DFT results

Within LDA, KAl2F7 in Cmmm, no. 65 is found to have a volume of 11 Å³/atom.
Within r²SCAN, MgCd3Se2S2 in Cmm2 is found to have an electron effective mass of 0.17 m_e.
ordered Mg0.75Zn0.25Au in P4/mmm, no. 123 was studied in PBEsol, where its formation energy equals -0.5 eV/atom.
yttrium monoaluminate in R-3c, no. 167 was studied in PBEsol (remark: without LO-TO splitting), where its highest zone-center phonon equals 760 cm-1.
BaW2Se6 in C2/m, no. 12 was studied in HSE06, where its formation energy equals -0.7 eV/atom.
Within r²SCAN, HgSb2Se2Cl2 in C2/m is found to have a volume of 30 Å³/atom.
dibismuth triselenide in P21/m, no. 11 was studied in PBEsol, where its shear modulus (Hill average) equals 11.66 GPa, its Young's modulus (Hill average) equals 30.45 GPa, its Poisson's ratio (Hill average) equals 0.306, its longitudinal speed of sound in a polycrystal equals 2.418 km/s and its transverse speed of sound in a polycrystal equals 1.280 km/s. Experiment gives Bi2Se3 (R-3m) a Young's modulus of 110.2 GPa (Se-deficient, Bi-rich, c-axis-oriented film on InP(111), nanoindentation).
Within AK13, Ag3SeF in R3 (on the lattice of Ag3SF) is found to have a calculated smallest direct gap of 1.507 eV.
CsRb2KS2 in P-4m2 (+1.2% uniaxial strain along [100]) was studied in HSE06, where its calculated band gap equals 2.9 eV.
Within r²SCAN+D3(BJ), Sn3S2Se4 in P3m1, no. 156 is found to have a lowest optical phonon at the zone centre (negative if imaginary) of 19.60 cm⁻¹.
Within GAM, ordered Mg0.5Zn0.5KF3 in Fm-3m, no. 225 is found to have a formation energy of -2.9 eV/atom.
ScV3O6 in R3, no. 146 was studied in r²SCAN, where its lattice constant a equals 5.083 Å, its lattice constant c equals 13.97 Å, its density equals 4.682 g/cm³ and its mean distance to the nearest neighbour equals 1.984 Å.
Within LDA, ordered NaBr0.75I0.25 in Pm-3m, no. 221 is found to have a formation energy of -1.7 eV/atom.
Sn3Pb5O12 in P1, no. 1 was studied in PBEsol (remark: doubtful), where its hole mass (harmonic mean over directions) equals 2.856 m_e.
KBiF4 in I41/amd, no. 141 was studied in PBEsol, where its lowest optical phonon at the zone centre (negative if imaginary) equals -38.29 cm⁻¹, its mean electronic relative permittivity equals 2.834, its long-wavelength refractive index (mean over directions) equals 1.683 and its birefringence (extraordinary less ordinary index) equals 0.063.
CsRbSeF6 in P3m1, no. 156 was studied in PET-MAD-S 1.6 (machine-learned potential) (remark: without LO-TO splitting), where its highest zone-center phonon equals 522 cm-1.